Relaxed structures from a DFT study of RuO4 adsorbed on Si(100)-(2×1), with one F on each dimer atom

They can include metastable forms and reference structures, such as a clean host or a free molecule. Learned potentials proposed many of the starting structures, and made any amorphous part.

A slab (F8H16O4RuSi56), relaxed in r2SCAN+rVV10 with the first 32 atoms held:
85
Lattice="10.8715 0 0 0 10.8715 0 0 0 27" pbc="T T F"
H 0.805 0.805 5.004
H 6.24 0.804 5
H 1.912 1.912 5.004
H 7.35 1.914 5
H 3.523 3.523 5.004
H 8.957 3.522 5
H 4.63 4.63 5.004
H 10.068 4.632 5
H 0.804 6.24 5
H 6.241 6.241 5.004
H 7.348 7.348 5.004
H 1.914 7.35 5
H 3.522 8.957 5
H 8.959 8.959 5.004
H 4.632 10.068 5
H 10.066 10.066 5.004
Si 0 0 5.927
Si 5.436 0 5.927
Si 2.718 2.718 5.927
Si 8.154 2.718 5.927
Si 0 5.436 5.927
Si 5.436 5.436 5.927
Si 2.718 8.154 5.927
Si 8.154 8.154 5.927
Si 4.077 1.359 7.286
Si 9.513 1.359 7.286
Si 1.359 4.077 7.286
Si 6.795 4.077 7.286
Si 4.077 6.795 7.286
Si 9.513 6.795 7.286
Si 1.359 9.513 7.286
Si 6.795 9.513 7.286
Si 8.136 0.018 8.643
Si 5.454 2.699 8.643
Si 10.854 2.739 8.642
Si 8.176 5.417 8.642
Si 2.697 5.456 8.644
Si 0.021 8.133 8.644
Si 5.417 8.172 8.642
Si 2.737 10.852 8.642
Si 1.361 1.362 9.93
Si 4.072 4.075 9.933
Si 6.798 6.796 9.93
Si 9.511 9.508 9.933
Si 6.795 1.358 10.064
Si 9.524 4.088 10.068
Si 1.357 6.792 10.073
Si 4.072 9.507 10.065
Si 2.71 2.723 11.266
Si 5.436 5.437 11.252
Si 8.159 8.145 11.266
Si 0.002 10.87 11.252
Si 8.162 2.725 11.441
Si 5.431 10.865 11.448
Si 0.006 5.44 11.481
Si 2.715 8.15 11.465
Si 9.571 1.315 12.708
Si 4.02 1.403 12.716
Si 6.753 4.134 12.708
Si 4.136 6.736 12.73
Si 6.84 9.454 12.717
Si 1.302 9.57 12.731
Si 1.417 4.027 12.758
Si 9.464 6.851 12.757
Si 2.215 0.503 13.934
Si 0.498 2.211 13.934
Si 4.965 3.194 13.904
Si 3.266 4.902 13.921
Si 7.648 5.932 13.934
Si 5.941 7.649 13.933
Si 10.339 8.7 13.921
Si 8.632 10.399 13.905
O 0.198 5.629 15.127
F 2.607 0.113 15.436
F 0.08 2.568 15.439
F 5.353 2.812 15.41
F 8.006 5.515 15.439
F 5.55 8.04 15.436
F 8.249 10.788 15.41
F 2.988 5.236 15.471
F 10.672 8.42 15.472
Ru 0.421 5.848 16.805
O 1.585 7.018 17.114
O 0.901 4.398 17.499
O 9.842 6.317 17.504

A slab (F8H16O4RuSi56), relaxed in r2SCAN+rVV10 with the first 32 atoms held:
85
Lattice="10.8715 0 0 0 10.8715 0 0 0 27" pbc="T T F"
H 0.805 0.805 5.004
H 6.24 0.804 5
H 1.912 1.912 5.004
H 7.35 1.914 5
H 3.523 3.523 5.004
H 8.957 3.522 5
H 4.63 4.63 5.004
H 10.068 4.632 5
H 0.804 6.24 5
H 6.241 6.241 5.004
H 7.348 7.348 5.004
H 1.914 7.35 5
H 3.522 8.957 5
H 8.959 8.959 5.004
H 4.632 10.068 5
H 10.066 10.066 5.004
Si 0 0 5.927
Si 5.436 0 5.927
Si 2.718 2.718 5.927
Si 8.154 2.718 5.927
Si 0 5.436 5.927
Si 5.436 5.436 5.927
Si 2.718 8.154 5.927
Si 8.154 8.154 5.927
Si 4.077 1.359 7.286
Si 9.513 1.359 7.286
Si 1.359 4.077 7.286
Si 6.795 4.077 7.286
Si 4.077 6.795 7.286
Si 9.513 6.795 7.286
Si 1.359 9.513 7.286
Si 6.795 9.513 7.286
Si 8.134 0.024 8.642
Si 5.455 2.704 8.644
Si 10.848 2.738 8.642
Si 8.168 5.417 8.644
Si 2.702 5.455 8.644
Si 0.025 8.133 8.641
Si 5.417 8.17 8.644
Si 2.739 10.847 8.641
Si 1.356 1.355 9.92
Si 4.082 4.084 9.94
Si 6.788 6.79 9.94
Si 9.517 9.516 9.92
Si 6.795 1.366 10.069
Si 9.506 4.076 10.069
Si 1.366 6.795 10.069
Si 4.076 9.506 10.069
Si 2.716 2.71 11.241
Si 8.162 8.156 11.241
Si -0.001 0.001 11.255
Si 5.432 5.44 11.293
Si 5.436 0.001 11.448
Si 0 5.436 11.448
Si 8.145 2.727 11.473
Si 2.726 8.146 11.474
Si 9.567 1.305 12.725
Si 4.017 1.409 12.711
Si 1.41 4.011 12.7
Si 9.462 6.855 12.711
Si 6.861 9.462 12.7
Si 1.304 9.568 12.724
Si 6.736 4.136 12.768
Si 4.13 6.742 12.779
Si 2.216 0.502 13.923
Si 0.505 2.215 13.922
Si 4.917 3.198 13.945
Si 3.196 4.906 13.938
Si 7.673 5.955 13.945
Si 5.965 7.676 13.939
Si 10.369 8.656 13.923
Si 8.657 10.367 13.922
F 2.61 0.117 15.427
F 0.122 2.614 15.425
F 5.277 2.709 15.429
F 2.669 5.237 15.425
F 8.161 5.596 15.43
F 5.635 8.203 15.425
F 10.755 8.262 15.427
F 8.258 10.75 15.426
O 5.389 5.482 15.663
Ru 5.077 5.782 17.319
O 3.905 6.969 17.485
O 4.549 4.363 18.043
O 6.497 6.285 18.06

A slab (F8H16O4RuSi56), relaxed in r2SCAN+rVV10 with the first 32 atoms held:
85
Lattice="10.8715 0 0 0 10.8715 0 0 0 27" pbc="T T F"
H 0.805 0.805 5.004
H 6.24 0.804 5
H 1.912 1.912 5.004
H 7.35 1.914 5
H 3.523 3.523 5.004
H 8.957 3.522 5
H 4.63 4.63 5.004
H 10.068 4.632 5
H 0.804 6.24 5
H 6.241 6.241 5.004
H 7.348 7.348 5.004
H 1.914 7.35 5
H 3.522 8.957 5
H 8.959 8.959 5.004
H 4.632 10.068 5
H 10.066 10.066 5.004
Si 0 0 5.927
Si 5.436 0 5.927
Si 2.718 2.718 5.927
Si 8.154 2.718 5.927
Si 0 5.436 5.927
Si 5.436 5.436 5.927
Si 2.718 8.154 5.927
Si 8.154 8.154 5.927
Si 4.077 1.359 7.286
Si 9.513 1.359 7.286
Si 1.359 4.077 7.286
Si 6.795 4.077 7.286
Si 4.077 6.795 7.286
Si 9.513 6.795 7.286
Si 1.359 9.513 7.286
Si 6.795 9.513 7.286
Si 10.852 2.734 8.634
Si 2.712 5.449 8.65
Si 8.166 5.428 8.639
Si 0.009 8.138 8.638
Si 5.426 8.167 8.643
Si 2.733 10.857 8.628
Si 8.134 0.015 8.651
Si 5.455 2.698 8.656
Si 1.366 1.363 9.921
Si 4.107 4.097 9.966
Si 9.499 4.072 10.037
Si 1.333 6.782 10.043
Si 6.806 6.806 9.955
Si 4.06 9.504 10.037
Si 9.505 9.504 9.951
Si 6.8 1.349 10.085
Si 0.007 0.002 11.247
Si 2.72 2.72 11.255
Si 5.496 5.44 11.312
Si 8.18 8.13 11.314
Si 10.836 5.429 11.426
Si 2.668 8.174 11.407
Si 5.38 10.862 11.449
Si 8.131 2.764 11.455
Si 4.031 6.716 12.634
Si 4.023 1.432 12.735
Si 9.663 1.423 12.663
Si 1.395 4.03 12.697
Si 1.32 9.604 12.72
Si 6.91 9.563 12.684
Si 6.82 4.194 12.819
Si 9.407 6.748 12.796
Si 2.238 0.521 13.943
Si 0.555 2.253 13.947
Si 4.962 3.241 13.905
Si 3.2 4.901 13.874
Si 8.483 10.761 13.903
Si 10.617 8.372 13.957
O 6.45 8.615 14.049
Si 7.77 5.833 14.375
Si 5.293 7.45 14.405
O 9.409 9.456 14.495
O 6.16 6.158 14.883
F 7.835 0.499 15.222
F 0.471 7.849 15.272
F 2.614 0.108 15.442
F 0.124 2.613 15.443
F 5.277 2.857 15.427
F 8.482 4.881 15.438
F 2.843 5.339 15.375
Ru 8.076 8.097 15.44
F 4.446 8.056 15.584
O 8.024 7.993 17.084

A slab (F8H16O4RuSi56), relaxed in r2SCAN+rVV10 with the first 32 atoms held:
85
Lattice="10.8715 0 0 0 10.8715 0 0 0 27" pbc="T T F"
H 0.805 0.805 5.004
H 6.24 0.804 5
H 1.912 1.912 5.004
H 7.35 1.914 5
H 3.523 3.523 5.004
H 8.957 3.522 5
H 4.63 4.63 5.004
H 10.068 4.632 5
H 0.804 6.24 5
H 6.241 6.241 5.004
H 7.348 7.348 5.004
H 1.914 7.35 5
H 3.522 8.957 5
H 8.959 8.959 5.004
H 4.632 10.068 5
H 10.066 10.066 5.004
Si 0 0 5.927
Si 5.436 0 5.927
Si 2.718 2.718 5.927
Si 8.154 2.718 5.927
Si 0 5.436 5.927
Si 5.436 5.436 5.927
Si 2.718 8.154 5.927
Si 8.154 8.154 5.927
Si 4.077 1.359 7.286
Si 9.513 1.359 7.286
Si 1.359 4.077 7.286
Si 6.795 4.077 7.286
Si 4.077 6.795 7.286
Si 9.513 6.795 7.286
Si 1.359 9.513 7.286
Si 6.795 9.513 7.286
Si 8.129 0.018 8.632
Si 10.858 2.74 8.636
Si 0.034 8.118 8.634
Si 5.431 8.15 8.64
Si 2.736 10.864 8.629
Si 5.439 2.725 8.652
Si 2.708 5.449 8.654
Si 8.153 5.422 8.667
Si 1.37 1.37 9.928
Si 9.502 9.481 9.89
Si 6.792 1.381 10.038
Si 4.072 4.093 9.994
Si 6.738 6.76 10.003
Si 4.104 9.527 10.01
Si 9.536 4.086 10.06
Si 1.38 6.789 10.076
Si 10.826 0.012 11.189
Si 8.171 8.118 11.239
Si 2.737 2.693 11.306
Si 8.157 2.733 11.419
Si 5.351 5.445 11.435
Si 2.716 8.236 11.4
Si 5.464 10.859 11.406
Si 0.026 5.425 11.479
Si 6.988 9.545 12.643
Si 1.255 9.607 12.632
Si 4.022 1.312 12.718
Si 9.525 1.266 12.664
Si 9.486 6.851 12.713
Si 1.359 3.921 12.761
Si 6.771 4.098 12.754
Si 4.122 6.992 12.823
Si 2.175 0.454 13.921
Si 0.409 2.112 13.91
Si 8.803 10.31 13.916
Si 5.248 2.833 14.003
Si 7.895 5.734 14.024
Si 5.856 8.064 13.991
Si 10.56 8.468 14.052
O 1.093 7.363 14.254
O 6.815 6.855 14.543
O 4.17 3.885 14.633
Si 2.685 4.539 14.608
Ru 2.731 6.864 14.782
F 5.986 2.092 15.197
F 5.327 8.9 15.233
F 8.569 5.089 15.309
F 10.771 2.434 15.389
F 8.334 10.733 15.387
F 2.544 10.844 15.405
F 10.334 8.519 15.646
F 1.989 4.011 15.935
O 3.762 6.94 16.083
